First-principles data

At the HSE06 level, N substituting for O near the a-HfO$_2$/a-InGa$_3$Zn$_2$O$_8$ interface (interface 1, depth 5.5 Å into a-HfO$_2$, 4 hafnium neighbors) (remark: one site in one model; one charge is only metastable; includes a wider rearrangement of the stack; this method missed its lab check) shows an E(+2/+1) − E$_V$, with E$_V$ of amorphous InGa$_3$Zn$_2$O$_8$ of 3.02 eV, a depth of the (+2/+1) defect level below the conduction band edge of amorphous InGa$_3$Zn$_2$O$_8$ of -0.16 eV, an E(+2/+1) − E$_V$, with E$_V$ of amorphous HfO$_2$ of 2.49 eV and a depth of the (+2/+1) defect level below the conduction band edge of amorphous HfO$_2$ of 3.06 eV.
According to PBEsol, the band of the bend of CH bonded to two C and Ru (mixed with the C-C stretch of CH2 bonded to two C; the 4th highest in wavenumber of 7 such; one mode per cell) at the reacting site after the step Ru(chd)(CO)3 → Ru(chd)(CO)2* + CO (chd = 1,3-cyclohexadiene) on NH$_2$/NH-terminated β-Si$_3$N$_4$(0001) (6.0 NH$_2$ nm⁻², 6.0 NH nm⁻²) (simulation cell of 1.5 nm²) (remark: not checked against measurements; the product may have lower forms) has an I$_{IR}$ per cell (E ⊥ surface) of 0.0 km/mol.
According to r2SCAN, an ordered alloy with S on 1 of 8 N sites in TiN (space group Fm-3m) (neutral Ti8N7S cell of symmetry Fm-3m) (remark: good to about 1 Å³) has a ΔV per S atom vs. the undoped host of 11.6 Å³.
At the DD-PBE0 on HSE06 geometries level, the complex formed by a substitutional gallium atom and chromium in an interstitial position in diamond cubic silicon (space group Fd$\bar{3}$m) (charge 0, spin 5/2, about C3v symmetry, nucleus: Cr with 9 Si at 2.50 to 2.76 Å and 1 Ga at 2.51 Å, part of the defect and with the most spin) (remark: transition-metal guests' couplings missed their lab check; the orbital term is left out, and may be large) shows an isotropic ⁵³Cr hyperfine coupling constant of 14.9 MHz and an anisotropic hyperfine constant b of ⁵³Cr (A∥ = a + 2b) of -0.04 MHz.
According to transition-state theory on r2SCAN+rVV10, the reaction Sr-O + NH3 → Sr-NH2 + H-O of one molecule with one Sr-O bond in SrTiO$_3$ in non-crystalline form (at a representative 2.5 Å Sr–O bond, with the attacked Sr coordinated by 8 O, and the leaving O by 1 Ti and 3 Sr at 94°, 106° and 114° to that bond) (remark: not checked against measurements; a learned potential made the glass; other bonds change too; no tunnelling or back reaction) has a common logarithm of the preexponential factor A in s⁻¹ (T = 25 °C, zero-point contribution included) of 14.6, a common logarithm of the preexponential factor A in s⁻¹ (T = 400 °C, zero-point contribution included) of 14.1 and a common logarithm of the preexponential factor A in s⁻¹ (T = 900 °C, zero-point contribution included) of 14.0.
At the r2SCAN ΔSCF on r2SCAN+rVV10 geometries level, a C atom (bonded to H, 2 C and Mo; C-C 1.40 to 1.42 Å, C-Mo 2.35 Å; one of 6 alike) of intact adsorbed Mo(C6H6)2 on bare Co(0001) (coverage 1.19 per nm²) (remark: not checked against measurements; partly dissociated, with a bond stretched by over 18%) shows a core-level C 1s binding-energy shift (relative to C bonded to H, 2 C and Mo in gaseous Mo(C6H6)2, after adding the adsorbate-free surface's work function) of -0.23 eV, an initial-state part of the C 1s shift (relative to C bonded to H, 2 C and Mo in gaseous Mo(C6H6)2, after adding the adsorbate-free surface's work function) of 2.18 eV and a final-state (screening) part of the C 1s shift (relative to C bonded to H, 2 C and Mo in gaseous Mo(C6H6)2, after adding the adsorbate-free surface's work function) of -2.41 eV.
At the HSE06//r2SCAN+rVV10 level, the reaction OH(surface) + HF(g) → F(surface) + H2O(g) on α-quartz SiO2(10-10) with 7.6 vicinal silanols per nm², after replacing 7.6 OH per nm² by F (cell area 1.31 nm²) (remark: not checked against measurements) shows a mean energy of reaction for building up this coverage from zero of -0.23 eV and a mean energy of reaction for raising the coverage from 5.4 per nm² to this value of -0.26 eV.
According to ωB97M-V/C-PCM//B3LYP-D4, the aqueous cleavage of the Si-Si bond of Si(SiH3)2F-SiH3 (a cluster model of silicon) by HF2⁻ with NH4⁺ (3 further explicit waters, etchant at 1 mol/L, its parts already together, associative path) (remark: this method missed its lab check) has a ΔG‡(25 °C, largest rise from reactants or any earlier minimum) of 95.9 kJ mol⁻¹ and a log10 k (Eyring, per bond, k in s⁻¹, 25 °C, 1 M preassociated etchant) of -4.0.